Calculated properties

Calculations on a nearest-neighbor La(Zr)–V(O) pair in HfZrO4 [No. 7] (on the O site with 1 Hf + 2 Zr neighbours at a mean 2.11 Å, net spin 1 μB at charge -2 and 0 μB at charge -3) with DD-r²SCAN (remark: one charge is never the lowest (negative U); such values missed their lab check) yield a Franck-Condon photoionization energy for electron release from charge -3 of 1.51 eV.
With hybrid DFT (HSE06), we obtain for a nearest-neighbor C(N)–H(i) pair in β-Si3N4 [No. 176] (on the N site with 3 Si neighbours at a mean 1.74 Å, net spin 1 μB at charge -1 and 0 μB at charge -2, in a metastable form at charge -2) (remark: one charge is never the lowest (negative U); the pair isn't bound at some charges; such energies were too low in their lab check) a Franck-Condon photoionization energy for electron release from charge -2 of 2.34 eV and a vertical emission energy for radiative capture of a hole by the defect in charge state -2 of 3.43 eV.
Calculations on a nearest-neighbor S(O)–V(O) pair in monoclinic HfO2 [No. 14] (on the O site with 3 Hf neighbours at a mean 2.08 Å and the O site with 3 Hf neighbours at a mean 2.08 Å, net spin 1 μB at charge -1 and 0 μB at charge -2) with DFT (r2SCAN) (remark: it has rearranged away from the named sites; one charge is never the lowest (negative U); such energies were too low in their lab check) yield a Franck-Condon photoionization energy for electron release from charge -2 of 0.74 eV.
Calculations on Au(In) in c-In2O3 (on the In site with 6 O neighbours at a mean 2.18 Å, net spin 1 μB at charge +1 and 0 μB at charge 0, in a metastable form at charge 0) with DFT (r2SCAN) (remark: one charge is never the lowest (negative U); such energies were too low in their lab check) yield a Franck-Condon photoionization energy for electron release from charge 0 of 1.46 eV.
Calculations on C on O's site next to a vacancy of O in α-quartz SiO2 [P3221] (net spin 1 μB at charge -1 and 0 μB at charge -2) with hybrid DFT (HSE06) (remark: such energies were too low in their lab check) yield a Franck-Condon photoionization energy for electron release from charge -2 of 3.12 eV, a vertical emission energy for radiative capture of a hole by the defect in charge state -2 of 4.70 eV and a vertical photoionisation energy for hole release from charge state -1 of 7.80 eV.
With DD-r²SCAN, we obtain for Ni on La's site in hexagonal La2O3 [P-3m1] (net spin 1 μB at charge -2 and 0 μB at charge -3) (remark: it has rearranged away from the named sites; a lower electronic state was found; such values missed their lab check) a Franck-Condon photoionization energy for electron release from charge -3 of 2.08 eV.
With DFT (r2SCAN), we obtain for C(B) in zinc-blende BN (net spin 1 μB at charge 0 and 0 μB at charge -1) (remark: one charge is never the lowest (negative U); such energies were too low in their lab check) a Franck-Condon photoionization energy for electron release from charge -1 of 3.53 eV and a vertical emission energy for radiative capture of a hole by the defect in charge state -1 of 1.46 eV.
With hybrid DFT (HSE06), we obtain for Ga(Zr) in monoclinic ZrO2 (net spin 2 μB at charge +1 and 1 μB at charge 0, in a metastable form at charge 0) (remark: the same atoms are lower as another defect; the host also self-traps holes; such energies were too low in their lab check) a vertical photoionisation energy for hole release from charge state +1 of 2.04 eV.
Calculations on Al(i) in corundum (Al2O3) (net spin 0 μB at charge +1 and 1 μB at charge 0, in a metastable form at charge +1) with HISS (remark: a lower electronic state was found; such values missed their lab check) yield a Franck-Condon photoionization energy for electron release from charge 0 of 4.35 eV and a vertical emission energy for radiative capture of a hole by the defect in charge state 0 of 5.09 eV.
Calculations on a nearest-neighbor S(O)–V(O) pair in β-Ga2O3 (on the O site with 3 Ga neighbours at a mean 1.91 Å and the O site with 3 Ga neighbours at a mean 1.91 Å, net spin 0 μB at charge +2 and 1 μB at charge +1, in a metastable form at charge +2) with DFT (r2SCAN) (remark: one charge is never the lowest (negative U); such energies were too low in their lab check) yield a Franck-Condon photoionization energy for electron release from charge +1 of 2.06 eV.
With HISS, we obtain for a nearest-neighbor Bi(Si)–F(i) pair in Si (net spin 0 μB at charge +2 and 1 μB at charge +1) (remark: one charge is never the lowest (negative U); the pair isn't bound at some charges; such values missed their lab check) a Franck-Condon photoionization energy for electron release from charge +1 of 0.61 eV and a vertical emission energy for radiative capture of a hole by the defect in charge state +1 of 0.81 eV.